Simulation summary

crystal; case; theory; remark; result
bare W(110); "Mo(CO)6 adsorbed on a full inhibitor layer of benzenethiol (bound by PhSH → C6H5* + S* + ½ H2; 2.0 per nm²), less one molecule per cell,, 1.48 nm² cell"; r2SCAN+rVV10; -; "minimum O(molecule)–W(surface) distance 2.24 Å; precursor Mo height above the top non-hydrogen atom of the undisturbed layer 3.0 Å; adsorbate net charge from Bader analysis -0.17 e"
bare tetragonal W2N(001), of the β-Mo2N type; MoO2Cl2 adsorbed, slab cell with a surface area of 1.46 nm²; r2SCAN+rVV10; the slab has a lower form; "minimum O(molecule)–W(surface) distance 1.94 Å; minimum Cl(molecule)–W(surface) distance 2.45 Å; Δd_max(Mo–Cl)/d0 upon adsorption 12 %; adsorbate net charge from Bader analysis -1.81 e"
model native oxide of W: a-WO3, 4.1 OH nm⁻²; tetraisopropoxohafnium adsorbed, slab cell with a surface area of 1.46 nm²; r2SCAN+rVV10; one patch of a glass that a learned potential made; "minimum O(molecule)–W(surface) distance 2.03 Å; minimum Hf(molecule)–O(surface) distance 2.18 Å; Δd_max(Hf–O)/d0 upon adsorption 18 %; adsorbate net charge from Bader analysis 0.28 e"